Within r²SCAN+rVV10, α-In$_{2}$Se$_{3}$-prototype In$_{2}$S$_{3}$ bilayer (top layer fourfold side up, bottom layer fourfold side down) sliding from AbBcA BaCcB to AbBcA CbAaC (under 8 GPa of vertical compressive stress, atomic planes lettered upward, capitals mark anions) (remark: not checked against measurements; a layer's own planes slip at some shifts, so it may keep its form only by symmetry) is found to have a lattice constant (fixed at the lone layer's) of 3.868 Å, a change in the electrostatic potential step (vacuum above minus below) of -16.1 mV and a switchable 2D polarization (half the magnitude of the change in the vertical dipole per area) of 0.071 pC/m. an O vacancy with added F near the interface of orthorhombic Hf0.5Zr0.5O2(100) on amorphous SiO2 (0.3 Å into the orthorhombic Hf0.5Zr0.5O2 from interface 2) was studied in HISS (remark: one site in one model; the defect moves or rebonds away from this site; includes a wider rearrangement of the stack; not checked against measurements), where its passivation reaction energy (negative if exothermic) exchanging atoms with F2 molecules (Fermi level at mid-gap of orthorhombic Hf0.5Zr0.5O2) equals -3.84 eV and its passivation reaction energy (negative if exothermic) from HF, releasing 1/2 H2 (Fermi level at mid-gap of orthorhombic Hf0.5Zr0.5O2) equals -0.80 eV. interstitial B at the coincidence interface of B20 CoSi(001) with N-terminated TiN(111) (solute coverage 1 atom per 1.15 nm², 6:15 coincidence cell, 0° rotation, TiN strained 1.5% and -2.4%) was studied in DFT-r2SCAN (remark: not checked against measurements; an idealized interface, with no sites tried inside the TiN; r2SCAN probably overstates its magnetism; may not be fully relaxed; the host has moments that may be an artifact; the interface was relaxed in a higher electronic state), where its segregation energy from an interstitial site in bulk CoSi (negative if bound) (most stable site) equals -3.50 eV. Within DFT-HSE06, the $\mathrm{C_{Si}}$-$\mathrm{Mg_{Si}}$ complex in beta-Si$_{3}$N$_{4}$ [P6$_{3}$/m] (charge -1, spin 1/2, about C1 symmetry, nucleus: Mg with 4 N at 1.94 to 2.02 Å, part of the defect, 3.24 Å from the atom with the most spin) (remark: the isotropic part lacks core polarization) is found to have a principal ²⁵Mg hyperfine value (smallest in size) of 0.99 MHz, a principal ²⁵Mg hyperfine value (middle in size) of 1.26 MHz and a principal ²⁵Mg hyperfine value (largest in size) of 1.39 MHz. Within r²SCAN+rVV10, the band of the Ga-C stretch of CH3 bonded to Ga (one mode per cell) at the reacting site after the step AlMe2* → AlMe* + Me* (earlier: AlMe3 monomer dissociates at its bond to Me) on clean amorphous InGaZnO$_{4}$ surface (lateral cell size 1.2 nm²) (remark: not checked against measurements; one small patch, and a learned potential made the glass; the product may have lower forms) is found to have an infrared intensity (per cell, field normal to the surface) of 4.3 km/mol. Si–O bond hydrolysis of Si(OH)$_{3}$-OH in water (pure water, 6 explicit water molecules added, via the associative pathway) was studied in LC-ωPBE-D3(BJ)/SMD//B3LYP-D4 (remark: this method missed its lab check; the change with temperature is unreliable), where its log10 of the Eyring rate per bond in s⁻¹ (80 °C, in pure water) equals 0.1 and its log10 of the Eyring rate per bond in s⁻¹ (160 °C, in pure water) equals 0.5. gaseous IrCp(chd) (name: (1,3-cyclohexadiene)(cyclopentadienyl)iridium) was studied in G0W0@ωB97X-D3(BJ)//ωB97X-D3(BJ) (remark: not checked against measurements), where its binding energy of occupied level 13 (counted from the highest, with levels of like energy grouped) equals 15.1 eV, its binding energy of occupied level 14 (counted from the highest, with levels of like energy grouped) equals 16.2 eV, its binding energy of occupied level 15 (counted from the highest, with levels of like energy grouped) equals 16.8 eV, its binding energy of occupied level 16 (counted from the highest, with levels of like energy grouped) equals 17.7 eV, its binding energy of occupied level 17 (counted from the highest, with levels of like energy grouped) equals 18.1 eV and its binding energy of occupied level 18 (counted from the highest, with levels of like energy grouped) equals 19.2 eV. Within HSE06-D3//r²SCAN+rVV10, SiMe3(OH) adsorbed on bare monoclinic HfO2(-111) (coverage 0.76 per nm², intact) (remark: not checked against measurements; at best metastable, as a reacted form is lower in r2SCAN+rVV10) is found to have an adsorption energy (negative if bound) of -1.72 eV. The removal of one surface atom as NH3(g) on H/GaN(10$\bar{1}$0) with 6.1 H atoms nm⁻² adsorbed on the originally clean surface (lateral cell area of 0.99 nm²) was studied in r²SCAN+rVV10 (remark: not checked against measurements; an upper bound), where its removal energy (at the easiest site found, with any ligands taken from the surface) equals 3.98 eV. Within r²SCAN+rVV10, a C atom (in C8H19N2Ta; bonded to 3 H and C; one of 5 alike) of the adsorbed product of the step O-H* + O-Ta(NtBu)(NEt2)2* → (O)2Ta(NtBu)(NEt2)* + HNEt2 (earlier: Ta(NtBu)(NEt2)3 binds at O-H and loses NEt2 as HNEt2) on a-Ta$_{2}$O$_{5}$ (4.7 OH/nm²) (adsorbate coverage of 0.79 per nm²) (remark: one small patch, and a learned potential made the glass; the surface is metastable, as it has a lower form; the product may have lower forms) is found to have a bond length C-H of 1.09 Å, a bond length C-C of 1.52 Å and a height above the adsorbate-free surface's top heavy atom of 0.9 Å. the complex between the products RhBrCl₂ and HCl of the gas-phase RhCl₃ + HBr protolysis (spin singlet) was studied in ωB97X-D3(BJ) (remark: a ground state's spin is unsure), where its entropy at 298 K and 1 bar relative to the separated reactants equals -126.6 J/(mol K). the first transition state in the aqueous cleavage of the Si-O bond of Si(OH)3-OH by water (helped by H2PO4⁻) (3 further explicit waters, etchant at 1 mol/L, associative path; at this point: Si-O forms and H transfer) was studied in B3LYP-D4/C-PCM, where its Si-O distance (bond to the leaving group) equals 1.675 Å, its magnitude of the imaginary frequency equals 533 cm-1, its Si-O distance (forming bond) equals 1.866 Å and its angle between the forming bond and the bond to the leaving group equals 91 degrees. Within DFT (LDA), orthorhombic Pca2₁ Hf$_{0.5}$Zr$_{0.5}$O$_{2}$ ((011) film, ε$_{xx}$ = ε$_{yy}$ = -1%, single SQS cell (Hf$_{16}$Zr$_{16}$O$_{64}$), lowest unconstrained switching pathway found, 32 f.u. switched) (remark: not checked against measurements) is found to have a switching barrier of 34.9 meV per formula unit. Within DD-r²SCAN, the $\mathrm{Ge_{Al}}$-$\mathrm{Vac_{O}}$ complex in alpha-Al$_{2}$O$_{3}$ [R$\bar{3}$c] (M$_{tot}$ = 1 μ_B at q = +2, M$_{tot}$ = 0 μ_B at q = +1) (remark: one charge is never the lowest (negative U); such values missed their lab check) is found to have a vertical emission energy if radiative (electron capture at charge +2) of 4.82 eV, a vertical photoionization energy (electron release from charge +1) of 8.77 eV, a vertical emission energy if radiative (hole capture at charge +1) of 1.37 eV and a vertical photoionization energy (hole release from charge +2) of 5.33 eV. An ordered monolayer of the aminosilane C15H36N2Si (O-H* + R-SiMe2(NMe2) → O-SiMe2R* + HNMe2, R = 11-aminoundecyl) on hydroxylated α-quartz SiO$_{2}$(0001) (9.7 geminal silanols/nm²) (surface density 2.44 molecules per nm², 2 in each cell) was studied in r²SCAN+rVV10 on rev-vdW-DF2 geometries (remark: this kind of calculation missed its lab check; such changes were mostly too negative), where its change in work function on coating (the step in the vacuum level, with no band bending) equals -0.62 eV. Within DFT-HSE06, the $\mathrm{Zn_{Al}}$-$\mathrm{Zn_{Al}}$ complex in wurtzite AlN [P6$_{3}$mc] (charge -1, spin 1/2, about Cs symmetry, nucleus: Al with 4 N at 1.86 to 1.90 Å, 1.86 Å from the atom with the most spin, mean of 2 alike) (remark: the isotropic part lacks core polarization) is found to have a principal ²⁷Al hyperfine value (smallest in size) of -21.6 MHz, a principal ²⁷Al hyperfine value (middle in size) of -23.2 MHz and a principal ²⁷Al hyperfine value (largest in size) of -23.2 MHz. Within DFT-r2SCAN, an O atom (bonded to 2 Ga and 1 Zn; 3.16 Å from the defect) at an O vacancy (charge 0; the missing O was bonded to 2 Ga and 1 Zn; nearest metals Ga at 1.0 Å, Ga at 2.0 Å, Zn at 2.4 Å, Zn at 3.1 Å and Zn at 3.6 Å) in amorphous mixed oxide of indium, gallium and zinc in the atomic proportions 1:3:6 (remark: not checked against measurements; a learned potential made the glass; with the core hole its sign may differ) is found to have an initial-state O 1s binding-energy shift (relative to its element's mean in the defect-free film) of 0.00 eV and an initial-state O 1s binding-energy shift (relative to the same atom without the defect) of -0.18 eV. HCHO* on Cl-precovered Ir(111), 7.8 Cl nm⁻² (simulation cell of 1.03 nm² in the surface plane) was studied in rev-vdW-DF2 (remark: the layer rearranges into a higher form than its reference, and a lower one may exist; an adsorbed state may be short-lived; the search may have missed a lower arrangement of the layer), where its net Bader charge on the adsorbate equals 0.01 e, its work function change on adsorption equals -0.60 eV and its highest harmonic wavenumber of the adsorbate equals 3083 cm-1. Within DFT-r2SCAN, an O atom (bonded to 2 In and 1 Zn; 3.25 Å from the defect) at an O vacancy holding two H (charge 0; as two H on metals; the missing O was bonded to 3 In and 1 Zn; nearest metals In at 1.7 Å, Zn at 2.3 Å, In at 2.4 Å, In at 2.7 Å and In at 3.6 Å) in amorphous oxide of In and Zn in the atomic ratio 1:3 (remark: not checked against measurements; a learned potential made the glass; with the core hole its sign may differ) is found to have an initial-state O 1s binding-energy shift (relative to its element's mean in the defect-free film) of -0.33 eV and an initial-state O 1s binding-energy shift (relative to the same atom without the defect) of -0.05 eV. Within DFT-HSE06, the $\mathrm{Al_{Sn}}$-$\mathrm{F_{O}}$ complex in tetragonal rutile SnO$_{2}$ (charge +1, spin 1/2, about Cs symmetry, nucleus: O with 1 Al at 2.04 Å and 2 Sn at 2.24 Å, with the most spin) is found to have a net p spin on the atom (in its PAW sphere) of 0.698 electrons. The reaction I* + H* → HI(g) (recombinative desorption) at the two atoms of one dimer (Ge-I and Ge-H) on Ge(001)-(2×1) with no spectator adsorbates around the reaction site (2.56 nm² slab cell) was studied in r²SCAN+rVV10, where its zero-point correction to the reaction energy (to the separated products) equals -0.08 eV. Within DFT-r2SCAN, the $\mathrm{Ti_{Zr}}$-$\mathrm{Vac_{O}}$ complex in monoclinic ZrO$_{2}$ [P2$_{1}$/c] (lowest formation energy configuration for each q) (remark: not checked against measurements) is found to have a relaxation volume (charge +2, Fermi level at the valence band top) of -5.9 Å³, a relaxation volume (charge +2, Fermi level at the conduction band bottom) of -5.6 Å³, a slope of the formation energy with tensile biaxial strain in the (001) plane (charge +2, Fermi level at the valence band top) of 124 meV/% and a slope of the formation energy with tensile strain under uniaxial stress along [100] (charge +2, Fermi level at the valence band top) of 65 meV/%. N at a subsurface interstitial site of the Si/Ti-terminated Ti$_{5}$Si$_{3}$(0001) surface (least strongly bound atom of the N adlayer (4.2 nm⁻², 2 per cell), lowest-energy site at a depth of up to 2.15 Å, other adatoms remaining on the surface) was studied in rev-vdW-DF2, where its vibrational frequency of N in the fixed host (lowest of three modes) equals 488 cm⁻¹, its vibrational frequency of N in the fixed host (middle of three modes) equals 490 cm⁻¹ and its vibrational frequency of N in the fixed host (highest of three modes) equals 507 cm⁻¹. WC [P-6m2] (WC-type structure, in shear on (11-22) along [11-2-3], other stresses relaxed) was studied in DFT-r2SCAN, where its shortest W-C distance (among the unstrained crystal's neighbours, at the highest stress) equals 2.13 Å and its longest W-C distance (among the unstrained crystal's neighbours, at the highest stress) equals 2.41 Å. Within ωB97X-D3(BJ), the transition state of the gas-phase silylation PtCl2(CO)2 + SiHCl3 → Pt(SiCl3)Cl(CO)2 + HCl (singlet path, step 2 of 2) is found to have a Pt-Cl distance (bond that the reaction breaks) of 2.54 Å, a Pt-Cl Mayer bond order (bond that the reaction breaks) of 0.40, a H-Si distance (bond that the reaction breaks) of 3.53 Å, a H-Si Mayer bond order (bond that the reaction breaks) of 0.00, a Pt-Si distance (bond that the reaction forms) of 2.32 Å and a Pt-Si Mayer bond order (bond that the reaction forms) of 0.86. Within r²SCAN+rVV10, a slab model of the tetragonal ZrO$_{2}$ (101) surface (P42/nmc, free-standing, 6 cation layers) (bare surfaces, dopants in the second cation plane, 1 Ta_Zr and 1 N_O per 45 Å² cell, indexing cell 3.6 × 3.6 × 5.2 Å) (remark: not checked against measurements) is found to have a shortest distance from Ta to N of 2.01 Å and a mean change in the bond vectors far from the dopants of 0.03 Å. Within HSE06 on r²SCAN geometries, an O atom (bonded to 4 In; 3.71 Å from the defect) at interstitial H (charge +1; as a hydroxyl; nearest metals In at 2.7 Å, In at 2.7 Å, In at 2.9 Å, Zn at 3.1 Å and In at 3.1 Å) in amorphous mixed oxide of indium, gallium and zinc in the atomic proportions 10:1:1 (remark: such values missed their lab check; a learned potential made the glass) is found to have a quadrupole coupling C_Q of ¹⁷O of -2.37 MHz. Within DFT-r2SCAN, an O atom (bonded to 1 In and 3 Zn; 3.62 Å from the defect) at interstitial H (charge -1; as H on metal; nearest metals Ga at 1.6 Å, Zn at 2.4 Å, Ga at 2.8 Å, Zn at 2.9 Å and Ga at 3.0 Å) in amorphous In-Ga-Zn oxide (In:Ga:Zn = 1:4:1) (remark: not checked against measurements; a learned potential made the glass; usually not the lowest form at this charge; without the cell's charged background, about 0.2 eV higher per unit of positive charge; with the core hole its sign may differ) is found to have an initial-state O 1s binding-energy shift (relative to its element's mean in the defect-free film) of -0.22 eV and an initial-state O 1s binding-energy shift (relative to the same atom without the defect) of -0.01 eV. a 4-atom Mn cluster on the bare, p(2×2)-reconstructed Si(100) surface with buckled dimers (most favorable adsorption geometry found, cluster unreacted with the surface) was studied in HSE06+D3(BJ)//r²SCAN+rVV10 (remark: the same calculation in r2SCAN+rVV10 missed its lab check; the intact adatom is only metastable; its magnetic state differs between methods; the flat form isn't level), where its binding energy per atom against isolated adatoms (positive if bound) equals 0.47 eV. Within DFT-r2SCAN, an O atom (bonded to 4 Zn; 2.73 Å from the defect) at an O vacancy holding two H (charge 0; as two H on metals; the missing O was bonded to 4 Zn; nearest metals Zn at 1.9 Å, Zn at 1.9 Å, Zn at 2.3 Å, Zn at 2.4 Å and Zn at 3.1 Å) in amorphous oxide of In and Zn in the atomic ratio 1:5 (remark: such values missed their lab check; a learned potential made the glass) is found to have a quadrupole coupling C_Q of ¹⁷O of -2.99 MHz and a field-gradient asymmetry η of 0.60. a 6-atom Pt cluster on monolayer 1T-PtSe2 (lowest form found, unreacted with the surface) was studied in HSE06+D3(BJ)//r²SCAN+rVV10 (remark: the same calculation in r2SCAN+rVV10 missed its lab check; rests on an intact structure that is metastable against reacting with the surface), where its binding energy per atom against isolated adatoms (positive if bound) equals 1.05 eV, its binding energy per atom against free atoms (positive if bound) equals 3.96 eV and its energy to split into adsorbed clusters of 4 and 2 atoms equals 2.14 eV. Within r²SCAN on HSE06 geometries, $\mathrm{P_{Si}}$ in ZrSiO$_{4}$ [I4$_{1}$/amd] (charge 0, spin 1/2, about Cs symmetry, nucleus: O with 1 P at 1.55 Å and 2 Zr at 2.24 to 2.35 Å, 4.35 Å from the atom with the most spin, mean of 2 alike) (remark: this charge is never the stable one; in a test radical the isotropic part was over 25% off the all-electron value) is found to have an isotropic ¹⁷O hyperfine coupling a of -5.63 MHz and an axial ¹⁷O hyperfine coupling b (A∥ = a + 2b) of -0.13 MHz.